Computed values

According to r2SCAN+SOC, the (100) surface of Hf2Au3 (P4/nmm) (3.5 Å film) (remark: doubtful: it includes the strain energy of another functional's geometry) has a surface energy γ of 1.75 J m-2.
According to DFT-r2SCAN, a (010)-oriented surface of In2TiF6 (#12) (15.0 Å slab) has a surface energy γ of 0.14 J m-2.
According to rigid-ion Morse (force field), a (001)-oriented surface of ZrSnO4 (#15) (3.8 Å slab) has a surface energy γ of 1.77 J m-2.
According to DFT-r2SCAN, a (110)-oriented surface of Nb5IrRh4 (#123) (6.0 Å slab) has a surface energy γ of 2.62 J m-2.